Computed values

ωB97M-V/SMD//B3LYP-D4 predicts that the intermediate that forms as HBr cleaves the Al–As bond of an aqueous AlCl2(H2O)-AsH2 cluster representing AlAs (3 further explicit waters, etchant at 1 mol/L, its parts already together, direct path with no adduct; at this point: with the bond whole and no new group other than water on the metal) has a Al-As Wiberg bond order (bond to the leaving group) of 0.47, an intrinsic atomic orbital charge on the central Al of 1.09 e and an intrinsic atomic orbital charge on the leaving As of 0.29 e.